amorphous InGaZnO₄ with a low mass density of 5.53 g cm⁻³, O atom (bonded to 1 In, 1 Ga and 2 Zn; 2.30 Å from the defect) at an O vacancy (charge +2; the missing O was bonded to 3 Ga and 1 Zn; nearest metals Ga at 2.1 Å, Zn at 2.3 Å, Ga at 2.4 Å, Ga at 2.4 Å and Ga at 3.1 Å) by LAK on r²SCAN geometries (remark: such values missed their lab check; a learned potential made the glass; the sign means little, as η is near 1) => C_Q(¹⁷O) -1.92 MHz
gas-phase reaction Zn(C2H5)(dmap) → Zn(C2H5) + dmap, dmap: 1-dimethylamino-2-propoxide by r²SCAN-D4//PBE0-D3(BJ) (remark: not checked against measurements) => ΔHr(T = 298 K) 368.1 kJ mol⁻¹
polar orthorhombic (Pca21) Hf0.5Zr0.5O2 with Ti on 6.25% of the cation sites, (001) film at -2% biaxial strain, one quasi-random Hf15Zr15Ti2O64 cell, uniform polarization reversal with oxygen crossing the cation planes, through Pbcm by DFT-r2SCAN (remark: the same calculation in r2SCAN+rVV10 missed its lab check; real films switch at far lower fields) => intrinsic coercive field from the maximum slope of the switching path, forward 16.3 MV/cm, Ec,int from the path's maximum slope, backward direction 16.2 MV/cm
bare m-WO₃(001) surface, ordered monolayer of the phosphonic acid C4H11O3P (R-PO(OH)2 → RPO3H* + H*, R = butyl, H* on a surface anion), areal density 3.69 nm⁻², 2-molecule supercell by BEEF-vdW on rev-vdW-DF2 geometries (remark: this kind of calculation missed its lab check; such changes were mostly too negative; protons moved, so the layer isn't quite the equation's product) => Φ_coated − Φ_uncoated (step in E_vac at zero band bending) -1.86 eV
NbRh₃ intermetallic in Pm-3m, cubic, r²SCAN geometry by LAK + Boltzmann transport with a constant mean free path (remark: the same calculation in r2SCAN missed its lab check) => ordinary low-field Hall coefficient RH at 295 K (negative for electrons) 0.963 ×10⁻¹⁰ m³/C
gas-phase ion-pair formation e⁻ + CF3NO → CF2NO⁺ (much stretched) + F⁻ + e⁻, parent molecule: trifluoronitrosomethane by r²SCAN-D4//ωB97X-D3(BJ) (remark: not checked against measurements; a ground state's spin is unsure; DFT may falsely share the charge between the ion's pieces) => 0 K thermochemical threshold energy 10.49 eV
C₂H₆ on hydroxylated monoclinic ZrO₂(-111) with 4.5 bridging OH per nm², molecular adsorption, coverage 0.75 nm⁻² by ωB97M-V//r²SCAN+rVV10 (remark: not checked against measurements) => adsorption energy E_ads (negative = exothermic) -0.41 eV
dissociative electron attachment to gas-phase InH₂I yielding InHI⁻ + H by ωB97M-V//ωB97X-D3(BJ) (remark: not checked against measurements) => 0 K thermochemical threshold energy 0.58 eV
gas-phase reaction Pb(NMe2)2 → PbH(NMe2) + MeN=CH2 by transition-state theory on PBE0-D3(BJ) (remark: not checked against measurements) => log10 of the first-order rate coefficient at the high-pressure limit, in s⁻¹, at 200 °C -0.6, log10 of the first-order rate coefficient at the high-pressure limit, in s⁻¹, at 300 °C 1.8, log10 of the first-order rate coefficient at the high-pressure limit, in s⁻¹, at 400 °C 3.6
hydroxylated monoclinic HfO₂(-111) surface (2.3 terminal OH/nm², 2.3 bridging OH/nm²), surface Hf atom (bonded to 6 O, and to O of the adsorbate; 1.8 Å below the adsorbate-free surface's top heavy atom; one of 2 alike) beside reacted tBuCOOH (split into C5H9O2 (on Hf) and H (on O)), adsorbate coverage of 0.76 per nm² by r²SCAN ΔSCF on r²SCAN+rVV10 geometries (remark: its lab check passed, but had no case like this; other products may be lower; less sure for a transition metal in a compound) => ΔBE(Hf 4f7/2) vs. the substrate peak 0.11 eV, Hf 4f7/2 BE shift from the substrate line (initial-state part only) 0.04 eV, final-state contribution to the Hf 4f7/2 core-level shift relative to the substrate peak 0.07 eV
rearranged a-Si₃N₄ + F + NH system, recoil ejection of SiF from the surface, SiF recoiling as a unit along the outward normal, bound to the surface by 3 Si–N bonds, its Si initially 1.49 Å below the uppermost atom, 1.16 nm² supercell at 0 K by r²SCAN molecular dynamics (remark: not checked against measurements; a learned potential made the glass) => estimated residual outward kinetic energy of SiF after escape, for a recoil energy of 16.52 eV 0.68 eV, estimated residual outward kinetic energy of SiF after escape, for a recoil energy of 17.43 eV 1.66 eV
1,3-dimethylimidazol-2-ylidene adsorbed on Si(100)-(2×1), with one OH and one H on each dimer, and every OH on the same side of the row, molecular adsorption, coverage 0.85 nm⁻² by ωB97M-V//r²SCAN+rVV10 (remark: not checked against measurements; at best metastable, as a reacted form is lower in r2SCAN+rVV10) => adsorption energy E_ads (negative = exothermic) -0.88 eV
interstitial H near the interface of HfO2/SiO2 on Si0.75Ge0.25(001) strained to Si, 1.6 Å into the amorphous SiO2 from interface 1, the upper (001) face of Si0.75Ge0.25 against SiO2, bonded to 1 O at charge +1, bonded to 1 Si at charge -1 by HISS (remark: one site in one model; a lower state of another sort isn't counted; its depth differs with its charge; the same calculation in HSE06 missed its lab check) => effective correlation energy U for defect charge q = 0 -2.49 eV
RhCl(CO)₂ on Al/Rh-terminated RhAl(110) with 11.9 preadsorbed H atoms/nm², surface cell area 1.01 nm² by RPBE//rev-vdW-DF2 (remark: the same calculation in rev-vdW-DF2 missed its lab check on clean surfaces) => E_ads (negative if bound) -1.66 eV
chain-C6 adsorbed on Ni-terminated δ-Ni2Si(100) (axes b < a < c), chain-C6: a chain of bare carbon atoms by rev-vdW-DF2 => net atoms-in-molecules (AIM) charge of the adsorbate -1.47 e, Δφ on adsorption at 1.05 nm² per adsorbate 0.30 eV, highest harmonic wavenumber of the adsorbate 1913 cm⁻¹
gaseous SeHEt, name: ethylhydridoselenium by binary-encounter-Bethe (BEB) theory on Hartree-Fock orbitals with an ωB97M-V threshold (remark: not checked against measurements) => σ_ion (total, electron impact, 70 eV) 10.2 Å², σ_ion (total, electron impact, 100 eV) 9.66 Å², σ_ion (total, electron impact, 200 eV) 7.36 Å², σ_ion (total, electron impact, 500 eV) 4.19 Å², σ_ion (total, electron impact, 1000 eV) 2.50 Å²
the intermediate in the aqueous cleavage of the Si-O bond of Si(OH)3-OSiH3 (a cluster model of SiO2) by F⁻, no further explicit waters, etchant at 1 mol/L, associative path; at this point: adduct by B3LYP-D4/C-PCM => Si–O_LG distance (LG: leaving group) 1.729 Å, Si–F bond distance (new bond) 1.786 Å, ∠(new bond, bond to LG) 179 degrees
Al₂Y intermetallic in Fd-3m, cubic by DFT-PBEsol (remark: not checked against measurements) => energy of formation of a Schottky defect per formula unit in the dilute limit 5.21 eV, antisite defect pair formation energy in the dilute limit, without binding energy 3.42 eV, formation energy of an Al Frenkel pair (isolated vacancy and interstitial) 5.32 eV, formation energy of an Y Frenkel pair (isolated vacancy and interstitial) 7.66 eV
titanium silicide TiSi₂ in Cmcm, orthorhombic, titanium atoms randomly occupying silicon lattice sites, concentration 9% on the silicon sublattice, 6.1 per 100 sites overall by DFT-PBEsol => root mean square deviation (RMSD) of atomic positions from the lattice sites 0.15 Å, largest principal strain against the perfect crystal at equal volume (in any cell, uncertain by up to 2 points) 2.7 %
amorphous TiO2 with 4.1 OH per nm², reaction C4H12NOSi* + H* → C4H13NOSi at a full inhibitor layer of bis(dimethylamino)dimethylsilane (bound by SiMe2(NMe2)2 + H* → SiC4H12N* + C2H7N; 2.0 per nm²), 1.46 nm² cell by transition-state theory on rev-vdW-DF2//r²SCAN+rVV10 (remark: r2SCAN+rVV10 missed its lab check on layers' densities and losses; a higher saddle may lie on the way; one patch of a glass that a learned potential made; the loss may only thin the layer) => log10 of the net rate per site in s⁻¹ at 150 °C, ignoring competing reactions 3.2, log10 of the net rate per site in s⁻¹ at 250 °C, ignoring competing reactions 4.9, log10 of the net rate per site in s⁻¹ at 350 °C, ignoring competing reactions 6.0, log10 of the net rate per site in s⁻¹ at 450 °C, ignoring competing reactions 6.9
charge-compensated Al/Ce co-doped polar orthorhombic Hf₀.₅Zr₀.₅O₂ (Pca2_1) with Al on 12.5% and Ce on 6.25% of cation sites and vacancies on 3.12% of O sites, cell and ions relaxed to zero stress, single Hf₁₃Zr₁₃Al₄Ce₂O₆₂ SQS cell, single-domain state, 1 along the long axis, 3 along P measured from the fluorite phase by DFT-HSE06 (remark: not checked against measurements; the polar phase is strongly distorted) => film piezoelectric modulus d33,f under substrate clamping, along c -8.75 pm/V
gas-phase dissociative ionization e⁻ + W(CO)4(SMe2) → W(CO)3(SMe2)⁺ + CO + 2 e⁻ by r²SCAN-D4//ωB97X-D3(BJ) (remark: not checked against measurements) => 0 K thermochemical threshold energy 9.44 eV
second intermediate in the aqueous cleavage of the Si-Si bond of SiH(SiH3)2-SiH3 (a cluster model of silicon) by NH2O⁻, 3 further explicit waters, etchant at 1 mol/L, associative path; at this point: with the bond broken and a new group on the center by ωB97M-V/SMD//B3LYP-D4 => Si-Si WBO (bond to leaving group) 0.04, intrinsic atomic orbital partial charge on the central silicon atom 0.62 e, leaving-silicon IAO charge -0.26 e, Wiberg index of the Si–O bond just formed 0.66
monoclinic HfO2(010) between TiN(001) electrodes, O atom (bonded to 3 Hf at 2.01 to 2.25 Å; 2.8 Å from the defect's centre; 3.0 Å into the monoclinic HfO2(010) from the electrode's outer plane) at a Ti vacancy (in the electrode's outer plane) in a stack by DFT-r2SCAN (remark: one small model of the interface; the stack has a lower, rebuilt form) => ground-state atoms-in-molecules (AIM) charge on O -1.29 e, number of electrons gained by the core-ionized atom in bands within ~1 eV of EF 0.00
gas-phase dissociation AlCl2(NEt2) → AlCl2 + NEt2 by r²SCAN-D4//ωB97X-D3(BJ) (remark: not checked against measurements) => bond dissociation energy at 0 K 3.64 eV
Ru(PF₂)₂(PF₃)(a) → Ru(PF₂)(PF₃)(a) + PF₂(a) on the ruthenium (0001) surface by rev-vdW-DF2 (remark: this method missed its lab check; a ligand is bound by another atom than usual) => reaction barrier measured from the adsorbed reactant 0.84 eV
non-crystalline In-Zn oxide of metal composition In:Zn = 1:1, In atom (bonded to 5 O at 2.05 to 2.57 Å), non-defective cell, melt-quench realization 2 by LAK on r²SCAN geometries (remark: such values missed their lab check, which had only other elements; a learned potential made the glass) => ¹¹⁵In C_Q 230 MHz
interstitially incorporated Al in amorphous Zn₂SiO₄, q = +3, midgap Fermi level, mean over the most stable site in each supercell by DD-PBE0 on r²SCAN geometries (remark: not checked against measurements; a learned potential made the glass) => solution energy relative to a free aluminum atom -9.96 eV
a 4-atom In cluster on monolayer WSe2, unreacted with the surface by rev-vdW-DF2 (remark: the same calculation in r2SCAN+rVV10 missed its lab check) => energy of the heaped or upright form less the flat-lying form 0.63 eV
CH₃C(CH₂)OH* → CH₂C(CH₂)OH* + H* on Cu(111) by rev-vdW-DF2 => C-H bond length in the transition state (breaking bond) 1.69 Å, ν‡ (magnitude of the imaginary frequency, fixed slab) 1034 cm⁻¹, net adsorbate charge at the transition state from Bader analysis -0.18 e, ZPE difference between transition state and initial state -0.19 eV
gaseous Zr(SiH3)4, name: tetrakis(silyl)zirconium by ωB97M-V without VV10//ωB97X-D3(BJ) (remark: not checked against measurements) => orientationally averaged static electronic polarizability 28.3 Å^3
Mo in Im-3m, cubic, Clᵢ by r²SCAN + defect scattering theory => specific residual resistivity (dilute limit) 12.3 μΩ cm per at.%